Relaxed structures from a DFT study of NO adsorbed on chlorinated rutile TiO2(110), with 2.6 terminal Cl and 2.6 bridging Cl per nm²

They can include metastable forms and reference structures, such as a clean host or a free molecule. Learned potentials proposed many of the starting structures, and made any amorphous part.

A slab (Cl6H12NO76Ti36, net moment 1 μB), relaxed in r2SCAN+rVV10 with the first 54 atoms held:
131
Lattice="10.9719 0 0 3.3121 10.4601 0 0 0 28" pbc="T T F"
H 0.694 0.504 5
H 3.074 2.247 5
H 5.455 3.991 5
H 7.835 5.734 5
H 10.216 7.477 5
H 12.597 9.221 5
H 6.2 1.511 5.433
O 2.484 1.582 5.391
O 4.865 3.325 5.391
H 8.581 3.255 5.433
H 10.962 4.998 5.433
O 7.245 5.068 5.391
H 2.371 6.741 5.433
O 9.626 6.812 5.391
H 4.751 8.485 5.433
O 12.007 8.555 5.391
H 7.132 10.228 5.433
O 3.415 10.299 5.391
O 6.676 0.872 6.001
O 9.057 2.615 6.001
O 11.438 4.358 6.001
O 2.846 6.102 6.001
O 5.227 7.845 6.001
O 7.608 9.588 6.001
Ti 0 0 7.27
Ti 5.486 0 7.27
O 9.032 0.152 7.27
O 4.321 1.591 7.27
Ti 2.381 1.743 7.27
Ti 7.867 1.743 7.27
O 11.413 1.895 7.27
O 6.701 3.335 7.27
Ti 4.761 3.487 7.27
Ti 10.247 3.487 7.27
O 2.821 3.639 7.27
O 9.082 5.078 7.27
Ti 1.656 5.23 7.27
Ti 7.142 5.23 7.27
O 5.202 5.382 7.27
O 11.463 6.821 7.27
Ti 4.037 6.973 7.27
Ti 9.523 6.973 7.27
O 7.583 7.125 7.27
O 2.871 8.565 7.27
Ti 6.417 8.717 7.27
Ti 11.903 8.717 7.27
O 9.963 8.869 7.27
O 5.252 10.308 7.27
O 6.676 0.872 8.538
O 9.057 2.615 8.538
O 11.438 4.358 8.538
O 2.846 6.102 8.538
O 5.227 7.845 8.538
O 7.608 9.588 8.538
O 0.038 0.007 9.27
O 2.405 1.737 9.309
O 4.761 3.456 9.293
O 7.163 5.218 9.278
O 9.542 6.967 9.28
O 11.915 8.708 9.274
Ti 5.91 4.312 10.443
Ti 13.127 9.589 10.374
O 8.627 0.71 10.528
Ti 1.284 0.92 10.52
O 10.998 2.454 10.545
Ti 9.068 2.625 10.548
O 7.138 2.752 10.543
O 2.418 4.204 10.544
O 9.504 4.489 10.541
O 4.801 5.946 10.529
Ti 8.362 6.12 10.496
O 11.896 6.247 10.527
O 7.179 7.686 10.534
O 3.3 7.992 10.527
O 9.567 9.438 10.539
Ti 7.609 9.594 10.528
O 5.688 9.731 10.549
Ti 6.699 0.848 10.57
O 4.762 1.008 10.57
Ti 11.466 4.343 10.592
Ti 2.856 6.101 10.556
Ti 10.671 7.781 10.575
Ti 3.602 2.623 10.717
Ti 5.237 7.83 10.651
O 4.801 3.498 11.831
O 7.168 5.215 11.777
O 9.54 6.962 11.802
O 11.929 8.717 11.788
O 14.266 10.437 11.794
O 2.387 1.729 11.857
O 11.462 4.37 12.501
O 2.854 6.108 12.501
O 5.224 7.84 12.547
O 7.62 9.564 12.507
O 6.71 0.875 12.578
O 9.062 2.589 12.568
Ti 7.171 5.223 13.548
Ti 11.885 8.732 13.568
Ti 3.348 10.444 13.608
Ti 7.894 1.745 13.689
O 11.409 1.864 13.817
O 6.75 3.345 13.849
O 9.086 5.08 13.838
O 5.267 5.395 13.796
Ti 3.94 6.894 13.817
O 7.587 7.083 13.834
Ti 6.482 8.733 13.807
O 9.991 8.86 13.836
O 5.237 10.278 13.801
O 9.033 0.127 13.873
O 4.346 1.601 13.875
O 2.859 3.605 13.856
Ti 10.403 3.575 13.851
O 11.48 6.868 13.887
O 2.845 8.569 13.891
Ti 8.691 10.4 13.888
Ti 2.393 1.745 13.999
Ti 4.795 3.519 14.028
Ti 1.69 5.241 13.964
Ti 9.544 6.961 14.064
O 11.476 4.364 15.031
O 2.882 6.082 15.025
O 7.586 9.561 14.997
Cl 9.099 2.669 15.643
Cl 6.683 0.776 15.661
Cl 5.266 7.796 15.664
N 3.35 10.253 16.002
Cl 2.248 1.631 16.23
Cl 4.886 3.683 16.235
Cl 9.491 6.979 16.276
O 13.521 10.305 16.81

A slab (Cl6H12NO76Ti36, net moment 1 μB), relaxed in r2SCAN+rVV10 with the first 54 atoms held:
131
Lattice="10.9719 0 0 3.3121 10.4601 0 0 0 28" pbc="T T F"
H 0.694 0.504 5
H 3.074 2.247 5
H 5.455 3.991 5
H 7.835 5.734 5
H 10.216 7.477 5
H 12.597 9.221 5
H 6.2 1.511 5.433
O 2.484 1.582 5.391
O 4.865 3.325 5.391
H 8.581 3.255 5.433
H 10.962 4.998 5.433
O 7.245 5.068 5.391
H 2.371 6.741 5.433
O 9.626 6.812 5.391
H 4.751 8.485 5.433
O 12.007 8.555 5.391
H 7.132 10.228 5.433
O 3.415 10.299 5.391
O 6.676 0.872 6.001
O 9.057 2.615 6.001
O 11.438 4.358 6.001
O 2.846 6.102 6.001
O 5.227 7.845 6.001
O 7.608 9.588 6.001
Ti 0 0 7.27
Ti 5.486 0 7.27
O 9.032 0.152 7.27
O 4.321 1.591 7.27
Ti 2.381 1.743 7.27
Ti 7.867 1.743 7.27
O 11.413 1.895 7.27
O 6.701 3.335 7.27
Ti 4.761 3.487 7.27
Ti 10.247 3.487 7.27
O 2.821 3.639 7.27
O 9.082 5.078 7.27
Ti 1.656 5.23 7.27
Ti 7.142 5.23 7.27
O 5.202 5.382 7.27
O 11.463 6.821 7.27
Ti 4.037 6.973 7.27
Ti 9.523 6.973 7.27
O 7.583 7.125 7.27
O 2.871 8.565 7.27
Ti 6.417 8.717 7.27
Ti 11.903 8.717 7.27
O 9.963 8.869 7.27
O 5.252 10.308 7.27
O 6.676 0.872 8.538
O 9.057 2.615 8.538
O 11.438 4.358 8.538
O 2.846 6.102 8.538
O 5.227 7.845 8.538
O 7.608 9.588 8.538
O 0.033 0.009 9.272
O 2.407 1.742 9.308
O 4.76 3.459 9.294
O 7.161 5.22 9.278
O 9.54 6.969 9.28
O 11.915 8.711 9.274
Ti 5.908 4.313 10.443
Ti 13.121 9.588 10.371
O 8.628 0.711 10.537
Ti 1.287 0.924 10.517
O 10.997 2.454 10.547
Ti 9.067 2.627 10.549
O 7.137 2.754 10.54
O 2.417 4.205 10.548
O 9.504 4.491 10.538
O 4.8 5.949 10.533
Ti 8.358 6.12 10.494
O 11.894 6.247 10.525
O 7.178 7.688 10.536
O 3.299 7.994 10.525
O 9.565 9.438 10.543
Ti 7.609 9.592 10.528
O 5.688 9.733 10.541
Ti 6.695 0.851 10.568
O 4.762 1.009 10.566
Ti 11.464 4.344 10.592
Ti 2.856 6.1 10.556
Ti 10.668 7.777 10.58
Ti 3.6 2.621 10.724
Ti 5.232 7.836 10.652
O 4.803 3.5 11.832
O 7.17 5.217 11.777
O 9.537 6.961 11.803
O 11.93 8.71 11.786
O 3.31 10.434 11.799
O 2.387 1.724 11.856
O 11.457 4.374 12.504
O 2.846 6.116 12.501
O 5.218 7.855 12.547
O 7.603 9.575 12.508
O 6.697 0.886 12.573
O 9.06 2.605 12.567
Ti 7.162 5.237 13.548
Ti 0.011 0.001 13.6
Ti 11.882 8.735 13.568
Ti 7.881 1.76 13.678
O 9.02 0.139 13.818
O 11.408 1.872 13.828
O 6.751 3.355 13.849
O 5.261 5.406 13.783
Ti 3.932 6.906 13.814
O 7.581 7.093 13.835
Ti 6.471 8.748 13.814
O 9.985 8.866 13.83
O 5.215 10.281 13.844
O 4.345 1.611 13.873
O 2.856 3.614 13.855
Ti 10.392 3.593 13.854
O 9.079 5.084 13.858
O 11.471 6.872 13.891
O 2.839 8.579 13.89
Ti 8.681 10.414 13.884
Ti 2.38 1.749 14.028
Ti 4.787 3.526 14.022
Ti 1.688 5.244 13.967
Ti 9.538 6.977 14.072
O 11.472 4.372 15.035
O 2.878 6.093 15.024
O 7.582 9.571 14.999
Cl 9.122 2.624 15.648
Cl 6.685 0.778 15.652
Cl 5.259 7.798 15.668
N 13.853 10.211 16.09
Cl 2.315 1.683 16.239
Cl 4.913 3.713 16.228
Cl 9.485 7.002 16.282
O 3.403 10.15 17.098

A slab (Cl6H12NO76Ti36, net moment 1 μB), relaxed in r2SCAN+rVV10 with the first 54 atoms held:
131
Lattice="10.9719 0 0 3.3121 10.4601 0 0 0 28" pbc="T T F"
H 0.694 0.504 5
H 3.074 2.247 5
H 5.455 3.991 5
H 7.835 5.734 5
H 10.216 7.477 5
H 12.597 9.221 5
H 6.2 1.511 5.433
O 2.484 1.582 5.391
O 4.865 3.325 5.391
H 8.581 3.255 5.433
H 10.962 4.998 5.433
O 7.245 5.068 5.391
H 2.371 6.741 5.433
O 9.626 6.812 5.391
H 4.751 8.485 5.433
O 12.007 8.555 5.391
H 7.132 10.228 5.433
O 3.415 10.299 5.391
O 6.676 0.872 6.001
O 9.057 2.615 6.001
O 11.438 4.358 6.001
O 2.846 6.102 6.001
O 5.227 7.845 6.001
O 7.608 9.588 6.001
Ti 0 0 7.27
Ti 5.486 0 7.27
O 9.032 0.152 7.27
O 4.321 1.591 7.27
Ti 2.381 1.743 7.27
Ti 7.867 1.743 7.27
O 11.413 1.895 7.27
O 6.701 3.335 7.27
Ti 4.761 3.487 7.27
Ti 10.247 3.487 7.27
O 2.821 3.639 7.27
O 9.082 5.078 7.27
Ti 1.656 5.23 7.27
Ti 7.142 5.23 7.27
O 5.202 5.382 7.27
O 11.463 6.821 7.27
Ti 4.037 6.973 7.27
Ti 9.523 6.973 7.27
O 7.583 7.125 7.27
O 2.871 8.565 7.27
Ti 6.417 8.717 7.27
Ti 11.903 8.717 7.27
O 9.963 8.869 7.27
O 5.252 10.308 7.27
O 6.676 0.872 8.538
O 9.057 2.615 8.538
O 11.438 4.358 8.538
O 2.846 6.102 8.538
O 5.227 7.845 8.538
O 7.608 9.588 8.538
O 0.035 0.005 9.262
O 2.42 1.746 9.297
O 4.775 3.466 9.303
O 7.164 5.216 9.29
O 9.533 6.96 9.291
O 11.906 8.698 9.267
Ti 13.114 9.576 10.348
O 8.632 0.709 10.521
Ti 1.3 0.929 10.499
O 11.001 2.451 10.537
O 2.418 4.204 10.543
Ti 5.931 4.327 10.463
O 9.503 4.486 10.548
O 4.801 5.948 10.532
O 11.894 6.247 10.53
O 7.18 7.689 10.537
O 3.299 7.994 10.523
O 9.566 9.435 10.539
Ti 7.61 9.585 10.527
O 5.688 9.732 10.539
Ti 6.694 0.851 10.57
O 4.767 1.01 10.57
Ti 9.073 2.615 10.551
O 7.139 2.751 10.554
Ti 11.46 4.347 10.592
Ti 2.858 6.095 10.556
Ti 8.341 6.1 10.551
Ti 10.654 7.769 10.564
Ti 3.606 2.626 10.706
Ti 5.234 7.833 10.652
O 2.387 1.722 11.834
O 4.794 3.498 11.846
O 7.163 5.229 11.819
O 9.539 6.961 11.822
O 11.934 8.726 11.775
O 3.305 10.436 11.767
O 11.455 4.365 12.5
O 2.86 6.104 12.496
O 5.232 7.838 12.546
O 7.611 9.562 12.504
O 6.722 0.867 12.573
O 9.066 2.591 12.57
Ti 3.33 10.441 13.535
Ti 11.9 8.733 13.555
Ti 7.889 1.754 13.69
Ti 7.166 5.21 13.655
O 11.408 1.857 13.809
O 6.738 3.322 13.835
O 2.839 3.592 13.843
O 5.252 5.392 13.806
Ti 3.943 6.892 13.816
O 11.495 6.869 13.842
Ti 6.49 8.723 13.813
O 10 8.871 13.801
O 5.219 10.274 13.805
O 9.061 0.13 13.875
O 4.335 1.59 13.853
Ti 4.754 3.495 13.948
Ti 10.401 3.578 13.859
O 9.093 5.085 13.882
O 7.6 7.097 13.871
O 2.858 8.582 13.869
Ti 8.688 10.405 13.876
Ti 2.36 1.712 14.034
Ti 1.693 5.237 13.956
Ti 9.565 6.985 14.037
O 11.481 4.366 15.032
O 2.875 6.086 15.02
O 7.589 9.569 14.995
Cl 6.685 0.77 15.649
Cl 9.144 2.604 15.647
Cl 5.208 7.87 15.663
N 7.151 5.052 16.054
Cl 2.238 1.591 16.238
Cl 4.825 3.626 16.197
Cl 9.689 7.107 16.255
O 7.128 5.719 16.974

A slab (Cl6H12NO76Ti36, net moment 1 μB), relaxed in r2SCAN+rVV10 with the first 54 atoms held:
131
Lattice="10.9719 0 0 3.3121 10.4601 0 0 0 28" pbc="T T F"
H 0.694 0.504 5
H 3.074 2.247 5
H 5.455 3.991 5
H 7.835 5.734 5
H 10.216 7.477 5
H 12.597 9.221 5
H 6.2 1.511 5.433
O 2.484 1.582 5.391
O 4.865 3.325 5.391
H 8.581 3.255 5.433
H 10.962 4.998 5.433
O 7.245 5.068 5.391
H 2.371 6.741 5.433
O 9.626 6.812 5.391
H 4.751 8.485 5.433
O 12.007 8.555 5.391
H 7.132 10.228 5.433
O 3.415 10.299 5.391
O 6.676 0.872 6.001
O 9.057 2.615 6.001
O 11.438 4.358 6.001
O 2.846 6.102 6.001
O 5.227 7.845 6.001
O 7.608 9.588 6.001
Ti 0 0 7.27
Ti 5.486 0 7.27
O 9.032 0.152 7.27
O 4.321 1.591 7.27
Ti 2.381 1.743 7.27
Ti 7.867 1.743 7.27
O 11.413 1.895 7.27
O 6.701 3.335 7.27
Ti 4.761 3.487 7.27
Ti 10.247 3.487 7.27
O 2.821 3.639 7.27
O 9.082 5.078 7.27
Ti 1.656 5.23 7.27
Ti 7.142 5.23 7.27
O 5.202 5.382 7.27
O 11.463 6.821 7.27
Ti 4.037 6.973 7.27
Ti 9.523 6.973 7.27
O 7.583 7.125 7.27
O 2.871 8.565 7.27
Ti 6.417 8.717 7.27
Ti 11.903 8.717 7.27
O 9.963 8.869 7.27
O 5.252 10.308 7.27
O 6.676 0.872 8.538
O 9.057 2.615 8.538
O 11.438 4.358 8.538
O 2.846 6.102 8.538
O 5.227 7.845 8.538
O 7.608 9.588 8.538
O 0.035 0.007 9.273
O 2.417 1.746 9.311
O 4.761 3.456 9.306
O 7.162 5.218 9.287
O 9.541 6.968 9.293
O 11.906 8.701 9.279
Ti 5.909 4.312 10.446
Ti 13.111 9.578 10.353
O 8.629 0.71 10.529
Ti 1.296 0.928 10.496
O 10.999 2.452 10.542
Ti 9.068 2.621 10.537
O 7.138 2.752 10.549
O 9.502 4.489 10.543
O 4.8 5.948 10.53
Ti 2.857 6.1 10.543
Ti 8.356 6.114 10.494
O 11.894 6.249 10.533
O 7.178 7.687 10.539
O 3.297 7.994 10.526
O 9.565 9.437 10.546
Ti 7.609 9.591 10.519
O 5.687 9.732 10.545
Ti 6.696 0.849 10.558
O 4.765 1.009 10.578
O 2.417 4.205 10.55
Ti 11.463 4.344 10.576
Ti 5.234 7.833 10.644
Ti 10.663 7.775 10.595
Ti 3.604 2.624 10.735
O 4.803 3.502 11.846
O 7.164 5.218 11.787
O 9.535 6.961 11.819
O 11.93 8.726 11.797
O 14.273 10.435 11.782
O 2.384 1.721 11.855
O 11.455 4.367 12.497
O 2.858 6.115 12.499
O 5.221 7.841 12.55
O 7.61 9.567 12.51
O 6.72 0.874 12.585
O 9.063 2.59 12.574
Ti 3.327 10.451 13.547
Ti 7.161 5.229 13.557
Ti 11.888 8.736 13.58
Ti 7.885 1.758 13.695
O 11.405 1.862 13.816
Ti 10.395 3.578 13.843
O 9.083 5.079 13.846
O 5.261 5.399 13.807
Ti 3.936 6.907 13.82
Ti 6.476 8.739 13.811
O 9.992 8.862 13.843
O 5.215 10.274 13.823
O 9.056 0.133 13.896
O 4.341 1.603 13.88
O 6.749 3.348 13.862
O 2.852 3.6 13.86
Ti 1.695 5.241 13.935
O 11.482 6.872 13.88
O 7.585 7.086 13.851
O 2.853 8.584 13.896
Ti 8.686 10.404 13.884
Ti 2.375 1.73 14.024
Ti 4.781 3.517 14.025
Ti 9.543 6.963 14.054
O 11.483 4.372 15.025
O 2.867 6.079 15.022
O 7.583 9.566 14.999
Cl 6.682 0.78 15.66
Cl 9.125 2.652 15.652
Cl 5.24 7.823 15.671
Cl 2.237 1.609 16.243
Cl 4.875 3.688 16.242
Cl 9.521 6.965 16.279
N 11.894 4.434 17.578
O 1.869 5.033 17.662

A slab (Cl6H12NO76Ti36, net moment 1 μB), relaxed in r2SCAN+rVV10 with the first 54 atoms held:
131
Lattice="10.9719 0 0 3.3121 10.4601 0 0 0 28" pbc="T T F"
H 0.694 0.504 5
H 3.074 2.247 5
H 5.455 3.991 5
H 7.835 5.734 5
H 10.216 7.477 5
H 12.597 9.221 5
H 6.2 1.511 5.433
O 2.484 1.582 5.391
O 4.865 3.325 5.391
H 8.581 3.255 5.433
H 10.962 4.998 5.433
O 7.245 5.068 5.391
H 2.371 6.741 5.433
O 9.626 6.812 5.391
H 4.751 8.485 5.433
O 12.007 8.555 5.391
H 7.132 10.228 5.433
O 3.415 10.299 5.391
O 6.676 0.872 6.001
O 9.057 2.615 6.001
O 11.438 4.358 6.001
O 2.846 6.102 6.001
O 5.227 7.845 6.001
O 7.608 9.588 6.001
Ti 0 0 7.27
Ti 5.486 0 7.27
O 9.032 0.152 7.27
O 4.321 1.591 7.27
Ti 2.381 1.743 7.27
Ti 7.867 1.743 7.27
O 11.413 1.895 7.27
O 6.701 3.335 7.27
Ti 4.761 3.487 7.27
Ti 10.247 3.487 7.27
O 2.821 3.639 7.27
O 9.082 5.078 7.27
Ti 1.656 5.23 7.27
Ti 7.142 5.23 7.27
O 5.202 5.382 7.27
O 11.463 6.821 7.27
Ti 4.037 6.973 7.27
Ti 9.523 6.973 7.27
O 7.583 7.125 7.27
O 2.871 8.565 7.27
Ti 6.417 8.717 7.27
Ti 11.903 8.717 7.27
O 9.963 8.869 7.27
O 5.252 10.308 7.27
O 6.676 0.872 8.538
O 9.057 2.615 8.538
O 11.438 4.358 8.538
O 2.846 6.102 8.538
O 5.227 7.845 8.538
O 7.608 9.588 8.538
O 0.035 0.006 9.272
O 2.417 1.745 9.309
O 4.761 3.455 9.303
O 7.163 5.218 9.285
O 9.543 6.968 9.292
O 11.906 8.701 9.278
Ti 5.907 4.309 10.446
Ti 13.113 9.578 10.353
O 8.629 0.709 10.527
Ti 1.297 0.929 10.498
O 10.999 2.453 10.542
Ti 9.07 2.62 10.541
O 7.138 2.752 10.547
O 2.417 4.204 10.549
O 9.503 4.489 10.545
O 4.8 5.947 10.53
Ti 2.857 6.097 10.549
Ti 8.353 6.113 10.489
O 11.893 6.249 10.534
O 7.18 7.687 10.536
O 3.297 7.994 10.527
O 9.566 9.436 10.545
Ti 7.61 9.591 10.52
O 5.687 9.732 10.543
Ti 6.697 0.849 10.562
O 4.765 1.009 10.576
Ti 11.463 4.345 10.588
Ti 5.234 7.833 10.644
Ti 10.665 7.776 10.594
Ti 3.601 2.622 10.736
O 4.802 3.502 11.844
O 7.165 5.218 11.782
O 9.536 6.961 11.821
O 11.931 8.725 11.797
O 14.273 10.437 11.78
O 2.384 1.721 11.853
O 11.46 4.367 12.502
O 2.854 6.11 12.501
O 5.225 7.842 12.545
O 7.611 9.567 12.508
O 6.719 0.873 12.583
O 9.063 2.585 12.571
Ti 3.327 10.451 13.546
Ti 7.161 5.226 13.551
Ti 11.891 8.733 13.581
Ti 7.888 1.758 13.694
O 11.407 1.86 13.824
O 9.082 5.079 13.843
O 5.263 5.399 13.805
Ti 3.934 6.903 13.814
O 7.583 7.085 13.847
Ti 6.477 8.739 13.806
O 9.993 8.862 13.835
O 5.216 10.274 13.822
O 9.057 0.132 13.896
O 4.343 1.602 13.88
O 6.749 3.346 13.856
O 2.853 3.599 13.869
Ti 10.399 3.579 13.853
O 11.482 6.871 13.884
O 2.855 8.585 13.891
Ti 8.687 10.405 13.885
Ti 2.375 1.727 14.042
Ti 4.781 3.515 14.025
Ti 1.695 5.235 13.963
Ti 9.544 6.963 14.033
O 11.474 4.368 15.032
O 2.879 6.087 15.023
O 7.585 9.563 14.998
Cl 6.682 0.773 15.661
Cl 9.113 2.651 15.651
Cl 5.241 7.829 15.67
Cl 2.251 1.6 16.249
Cl 4.89 3.685 16.24
Cl 9.516 6.982 16.27
O 6.783 5.852 18.221
N 7.186 6.904 18.288
